According to r²SCAN+rVV10, the reaction CF3C2H4SH → C3H4F3S* + H* (by S-H scission) on clean (110) facet of W (1.13 nm² cell) (remark: not checked against measurements) has a reaction energy from the separated reactants to the adsorbed products of -3.56 eV.

According to r²SCAN+rVV10//rev-vdW-DF2, the reaction Ru(hfac)2(CO)2* → Ru(hfac)2(CO)* + CO* on Ru(0001) (hfac: hexafluoroacetylacetonate) (remark: this method puts whole depositions too far uphill) has a reaction energy E_rxn, non-interacting separate adsorbates of -1.77 eV.

At the rev-vdW-DF2 level, *CH3CH(CH3)CH3 → *CH3C(CH3)CH3 + *H on RuAl(100) (Al-terminated) (remark: not checked against measurements) shows a reaction energy E_rxn, non-interacting separate adsorbates of 0.14 eV.

At the r²SCAN+rVV10 level, the reaction Ru(tmm)(CO)3 → Ru(tmm)(CO)2* + CO (Ru(tmm)(CO)3 = tricarbonyl(trimethylenemethane)ruthenium) at a full inhibitor layer of aniline (bound by aniline + OH* → C6H6N* + H2O; 2.3 per nm²), less one molecule per cell, on hydroxylated m-ZrO2(-111) with 4.5 bridging OH/nm² (1.33 nm² cell) (remark: not checked against measurements) shows a reaction energy from the separated reactants to the adsorbed products of 0.17 eV and a reaction energy including product desorption, relative to the separated reactants of 0.10 eV.

According to r²SCAN+rVV10, the reaction Hf-N-H* + Si2Cl6 → Hf-N-Si(SiCl3)Cl2* + HCl (next cycle's ligand exchange; following N-H* + HfCl4 → N-HfCl3* + HCl and then N-HfCl3* + NH3 → N-HfCl2(NH2)* + HCl and then N-HfCl2(NH2)* + NH3 → N-HfCl(NH2)2* + HCl and then N-HfCl(NH2)2* + NH3 → N-Hf(NH2)3* + HCl; the grafted Hf is bonded to one N and two NH2 of the surface; SiCl3 = trichlorosilyl) on β-Si3N4(0001) with 6.0 surface NH2 and 6.0 surface NH species per square nanometre (1.50 nm² cell) (remark: not checked against measurements; the by-product is still bonded) has a ΔE_rxn from the separated reactants to the adsorbed products, prior to desorption of -1.30 eV and a desorption energy of the gaseous product of 0.71 eV.

At the r²SCAN+rVV10//rev-vdW-DF2 level, the surface reaction BH3* + I* ⟶ BH2* + HI* on the Mo(111) slab (remark: not checked against measurements) shows a reaction energy E_rxn, non-interacting separate adsorbates of 2.36 eV.

According to r²SCAN+rVV10//rev-vdW-DF2, NH* dissociation to H* and N* on the Ir(211) surface (remark: not checked against measurements) has a reaction energy E_rxn, non-interacting separate adsorbates of -0.24 eV.

According to optB88-vdW//r²SCAN+rVV10, the reaction O-H* + Ru(EtCp)2 → O-Ru(EtCp)* + EtCpH (Ru(EtCp)2 = bis(ethylcyclopentadienyl)ruthenium) at a full inhibitor layer of acetic acid (bound by AcOH + OH* → C2H3O2* + H2O; 3.4 per nm²) on amorphous WO3 with 4.1 OH per nm² (a model of tungsten's native oxide) (1.46 nm² cell) (remark: not checked against measurements; one patch of a glass that a learned potential made) has a reaction energy from the separated reactants to the adsorbed products of -0.03 eV and a reaction energy including product desorption, relative to the separated reactants of 0.46 eV.

According to optB88-vdW//rev-vdW-DF2, the reaction Al(Me-amd)* → Al* + Me-amd* on Al/Ir-terminated IrAl(110) (Me-amd: N,N'-dimethylacetamidinate) (remark: this method puts whole depositions too far uphill) has a reaction energy E_rxn, non-interacting separate adsorbates of 1.04 eV.

According to RPBE//rev-vdW-DF2, the reaction Ti(CH3CH(CH3)O)2* + H* → Ti(CH3CH(CH3)O)* + CH3CH(CH3)OH* on Al-terminated Al3Ti(110) (remark: this method puts whole depositions too far uphill) has a reaction energy E_rxn, non-interacting separate adsorbates of 0.99 eV.

According to r²SCAN+rVV10//rev-vdW-DF2, the reaction AlCpCl* → AlCl* + (Cp)* on Al-terminated Al3Ta(110) (remark: this method puts whole depositions too far uphill) has a reaction energy E_rxn, non-interacting separate adsorbates of 0.64 eV.

According to r²SCAN+rVV10//rev-vdW-DF2, the reaction (Cp)* → cyclo[CCHCHCHCH]* + H* on Rh(111) precovered with 4.0 CO per nm² (1.01 nm² cell) (remark: not checked against measurements; the slab's lower magnetic state isn't used) has a reaction energy E_rxn, non-interacting separate adsorbates of 0.80 eV.

At the RPBE//rev-vdW-DF2 level, the reaction CN* → C* + N* on Si-terminated hexagonal MoSi2(10-11) (remark: not checked against measurements; the surface itself rearranges) shows a reaction energy E_rxn, non-interacting separate adsorbates of 0.17 eV.

At the r²SCAN+rVV10//rev-vdW-DF2 level, *NH2 + *O → *NH + *OH on the mixed Ni/Si-terminated NiSi(111) surface (remark: not checked against measurements) shows a reaction energy E_rxn, non-interacting separate adsorbates of 0.31 eV.

At the r²SCAN+rVV10//rev-vdW-DF2 level, the elementary step CH2NH* → CH2* + NH* on Al3Sc(111) with mixed Al/Sc termination (remark: not checked against measurements) shows a reaction energy E_rxn, non-interacting separate adsorbates of -1.21 eV.

At the RPBE//rev-vdW-DF2 level, TiHBr3* + H* → TiBr3* + H2* over the Al-terminated γ-TiAl (110) surface (remark: this method puts whole depositions too far uphill; may include the slab's own magnetism) shows a reaction energy E_rxn, non-interacting separate adsorbates of 0.76 eV.

According to r²SCAN+rVV10, the reaction O-H* + Ru(PhEt)(Et-chd) → O-Ru(PhEt)(Et-chd·H)* (Ru(PhEt)(Et-chd) = (1-ethyl-1,4-cyclohexadiene)(ethylbenzene)ruthenium) at a full inhibitor layer of bis(dimethylamino)dimethylsilane (bound by SiMe2(NMe2)2 + H* → SiC4H12N* + C2H7N; 2.1 per nm²), less one molecule per cell, on amorphous SiO2 with 4.1 OH per nm² (1.45 nm² cell) (remark: not checked against measurements; one patch of a glass that a learned potential made; the reference layer relaxed to a lower form; the slab has a lower form) has a reaction energy from the separated reactants to the adsorbed products of -0.11 eV.

At the optB88-vdW//rev-vdW-DF2 level, the elementary step CCHCHCHCCC* → CCHCHCHC* + C2* on CoAl(110) with mixed Al/Co termination (remark: not checked against measurements; the program warned about an electronic state) shows a reaction energy E_rxn, non-interacting separate adsorbates of -0.75 eV.

At the rev-vdW-DF2 level, CHCCHC(ads) → 2 CHC(ads) on Cu(111) (remark: not checked against measurements) shows a reaction energy E_rxn, non-interacting separate adsorbates of 0.27 eV.

At the r²SCAN+rVV10//rev-vdW-DF2 level, the surface reaction CHCCHCCH(a) → CHCCH(a) + CHC(a) over Si-terminated PtSi(011) (axes b < a < c) (remark: not checked against measurements) shows a reaction energy E_rxn, non-interacting separate adsorbates of 0.53 eV.

According to optB88-vdW//r²SCAN+rVV10, the reaction [C6H18NSi2]* + MoO2Cl2 → Cl* + [C6H18NSi2]MoO2Cl* at a full inhibitor layer of hexamethyldisilazane (bound by SiMe3(NHSiMe3) → Si2C6H18N* + ½ H2; 1.7 per nm²) on bare TiN(100) (1.78 nm² cell) (remark: not checked against measurements; in the adsorbed product the ligand only bridges to the surface; its electronic state is in doubt) has a reaction energy from the separated reactants to the adsorbed products of -2.59 eV.

At the rev-vdW-DF2 level, *CH4 → *CH3 + *H on theta-CuAl2(001) (Al-terminated) (remark: not checked against measurements) shows a reaction energy E_rxn, non-interacting separate adsorbates of 0.22 eV.

According to HSE06-D3(BJ)//r²SCAN+rVV10 with a ωB97M-V cluster correction, the etch step (*Si)SiH2(OH) + H(g) → *Si• + SiH3(OH)(g) (H• breaking the last Si-Si back bond) on H-Si(111) surface with each top Si atom singly terminated (1.15 nm² cell) (remark: not checked against measurements; a state may be no true minimum) has a ΔE (separated reactants → adsorbed products) of -1.19 eV and a desorption energy of the gas-phase product of 0.28 eV.

According to optB88-vdW//r²SCAN+rVV10, the reaction [C2H5O]* + HfCp(NMe2)3 → NMe2* + [C2H5O]Hf(C5H5)(NMe2)2 (HfCp(NMe2)3 = (cyclopentadienyl)tris(dimethylamido)hafnium) at a full inhibitor layer of ethanol (bound by EtOH + OH* → C2H5O* + H2O; 5.9 per nm²), less one molecule per cell, on amorphous HfO2 surface bearing 6.7 OH groups per nm² (1.19 nm² cell) (remark: not checked against measurements; in the adsorbed product the ligand only bridges to the surface; one patch of a glass that a learned potential made) has a reaction energy from the separated reactants to the adsorbed products of 1.49 eV.